Simulation summary

- BeB2C2 (Pmmn), evaluated at temperature T = 600 K: r2SCAN cubic forces at classical thermal displacements percent of harmonic 15, four phonon percent of heat carrying phonons scattering 8, tunnelling percent of conductivity 3
- ordered Zr0.5Ti0.5S3 (Pm), evaluated at temperature T = 300 K: r²SCAN+rVV10 cubic forces at classical thermal displacements percent of harmonic 16, four phonon percent of heat carrying phonons scattering 14, tunnelling percent of conductivity 3
- CuMgO2 (I41/amd), evaluated at temperature T = 300 K: r2SCAN cubic forces at classical thermal displacements percent of harmonic 17, four phonon percent of heat carrying phonons scattering 12, tunnelling percent of conductivity 3
- Cs3NaPb4 (Cmcm), at 300 K: r2SCAN cubic forces at classical thermal displacements percent of harmonic 26, four phonon percent of heat carrying phonons scattering 15, tunnelling percent of conductivity 26